Simulation summary

| compound | symmetry | system | theory | remark | result |
|---|---|---|---|---|---|
| zinc-blende InP | F-43m | neutral P vacancy, 32-atom cell, In-rich | r²SCAN | - | energy of formation 2.43 eV |
| Fe2CoPd3 | P4/mmm | (110) surface, 3.7 Å film | vdW-DF-C09 | - | net magnetization 1.57 μ_B/atom |
| Sr3NBi | Pm-3m, No. 221 | Si(N) center, 1/7 substitution | r²SCAN | - | ΔE_sub 3.65 eV |
| HfSeTe | Cm, No. 8 | nanosheet, number of layers: 2 | rVV10 | - | work function 4.95 eV |
| TaW4S8Se2 | P1, No. 1 | - | GFN1-xTB (tight binding) | doubtful: the average over energy may be far from the value at the Fermi level itself, and can even change the other way | density of states N(E) averaged over approximately E_F ± 0.4 eV 0.395 states/eV per atom |
| ordered SrSe0.25Te0.75 | Cmmm, No. 65 | - | AM05 | - | enthalpy of formation -1.90 eV atom⁻¹ |
| (110) ordered Ba0.5Ca1.5Ge surface | Pmc21, No. 26 | 8.6 Å thin film | HSE06 | - | surface formation energy 0.66 J/m2 |
| Sr2CaI6 | - | neutral V(I) center (next to 3 Sr) in a sheet, supercell size: 45 atoms | HISS | doubtful | ionization potential (IP) 4.32 eV |
| ordered W0.75Mo0.25Si2 | P4/mmm, No. 123 | neutral Mo(W) center (site 2 of 2), supercell size: 48 atoms | rev-vdW-DF2 | - | density of states N(E) averaged over approximately E_F ± 0.4 eV 0.131 states/eV per atom |
| Li2TlMnBr6 | P-1 | (100) surface, 20.8 Å film | PBEsol | - | work function 5.51 eV |
| (110) HfZr2Zn3 surface | P4/mmm, No. 123 | 11.6 Å thin film | r²SCAN | - | surface formation energy 1.90 J/m2 |
| Ba3RuFe2O9 | P-3m1, No. 164 | - | r²SCAN+rVV10 | - | volume 12.6 Å³/atom |